We ran PBE0-D3(BJ) on r2SCAN+rVV10 geometries on the reaction Al-O + NH3 → Al-NH2 + H-O of one molecule with one Al-O bond in a-Al2SiO5 (scission of a representative 1.8 Å bond, with 4 O around the attacked aluminum and 3 Al around the leaving oxygen, whose other bonds lie 123° and 127° from it) (remark: a learned potential made the glass) and found that its theoretical Eg (Γ point, unreacted cell without the molecule) is 6.47 eV and its theoretical Γ-point band gap of the supercell in the pre-reaction complex is 6.55 eV. When the reaction In-O + H2 → In-H + H-O of one molecule with one In-O bond in a-InGaZnO4 (at one representative 2.19 Å In–O bond, attacked In coordinated by 6 O, leaving O by 4 In at 108°, 112° and 139° to that bond) is calculated with PBE0-D3(BJ) on r2SCAN+rVV10 geometries (remark: a learned potential made the glass), the theoretical Eg (Γ point, unreacted cell without the molecule) is 3.42 eV and the theoretical Γ-point band gap of the supercell in the pre-reaction complex is 3.49 eV. When the reaction Ge-S + HCl → Ge-Cl + H-S of one molecule with one Ge-S bond in a-GeS2 (for one representative 2.21 Å Ge–S bond, attacked Ge coordinated by 4 S, leaving S by 2 Ge, Ge–S–Ge angle 98°) is calculated with PBE0-D3(BJ) on r2SCAN+rVV10 geometries (remark: a learned potential made the glass), the theoretical Eg (Γ point, unreacted cell without the molecule) is 2.79 eV, the theoretical Γ-point band gap of the supercell in the pre-reaction complex is 2.75 eV and the theoretical HOMO–LUMO gap of the product cell at Γ is 2.66 eV. We ran PBE0-D3(BJ) on r2SCAN+rVV10 geometries on the reaction Si-O + H2 → Si-H + H-O of one molecule with one Si-O bond in a-Zn2SiO4 (for one 1.6 Å Si–O bond chosen for a low-energy transition state, attacked Si bonded to 4 O, leaving O bonded to 1 Si and 1 Zn with a bond angle of 109°) (remark: a learned potential made the glass; reducing the cations instead may be far more favourable; the highest of 2 saddles; a higher saddle may lie on the way) and found that its theoretical zone-center band gap of the transition-state supercell is 4.92 eV. When the reaction Nb-O + CH3OH → Nb-OCH3 + H-O of one molecule with one Nb-O bond in a-Nb2O5 (one scissile bond of 3.39 Å selected for a low-lying transition state, with 5 O around the target Nb and 2 Nb around the leaving O, whose other bonds are at 113° and 134° to it) is calculated with PBE0-D3(BJ) on r2SCAN+rVV10 geometries (remark: a learned potential made the glass; the attacked bond doesn't fully break), the theoretical zone-center band gap of the transition-state supercell is 4.75 eV and the theoretical HOMO–LUMO gap of the product cell at Γ is 4.66 eV. When the reaction Si-O + CH3OH → Si-OCH3 + H-O of one molecule with one Si-O bond in a-Si2N2O (breaking one 1.63 Å bond picked so that both TS and product lie low in energy, where the target Si bonds to 3 O and 1 N and the outgoing O has 2 bonds to Si meeting at 120°) is calculated with PBE0-D3(BJ) on r2SCAN+rVV10 geometries (remark: a learned potential made the glass; the attacked bond doesn't fully break), the theoretical zone-center band gap of the transition-state supercell is 6.02 eV and the theoretical HOMO–LUMO gap of the product cell at Γ is 6.02 eV. When the reaction Si-O + H2 → Si-H + H-O of one molecule with one Si-O bond in a-ZrSiO4 (for one 1.61 Å Si–O bond chosen for a low-energy transition state, attacked Si bonded to 4 O, leaving O bonded to 1 Si and 1 Zr with a bond angle of 126°) is calculated with r2SCAN+rVV10 (remark: a learned potential made the glass), the theoretical Eg (Γ point, unreacted cell without the molecule) is 4.34 eV and the theoretical Γ-point band gap of the supercell in the pre-reaction complex is 4.33 eV.